DFT results

r2SCAN predicts that rhombohedral CaAg2Au4Al (space group No. 166) has a DOS at the Fermi level (SOC included) of 0.23 per eV per atom.
r2SCAN predicts that orthorhombic Ag4In3Sn (space group No. 25) has a DOS at the Fermi level (SOC included) of 0.29 per eV per atom.
r2SCAN gives tetragonal Rb8Au5Cl (space group No. 82) a DOS at the Fermi level (SOC included) of 0.70 per eV per atom.
r2SCAN predicts that orthorhombic Sr2GaSnS5 (space group No. 36) has a DOS at the Fermi level (SOC included) of 0.39 per eV per atom.
r2SCAN gives orthorhombic BaPd5Sb3 (space group No. 63) a DOS at the Fermi level (SOC included) of 0.41 per eV per atom.
r2SCAN predicts that orthorhombic HfMnB4 (space group No. 65) has a DOS at the Fermi level (SOC included) of 0.24 per eV per atom and a binding energy per atom relative to free atoms (SOC included) of 6.34 eV per atom.
r2SCAN predicts that hexagonal BaRh3Sn2 (space group No. 191) has a DOS at the Fermi level (SOC included) of 0.35 per eV per atom.
r2SCAN gives hexagonal Ca10Pt7Ge3 (space group No. 193) a DOS at the Fermi level (SOC included) of 0.22 per eV per atom.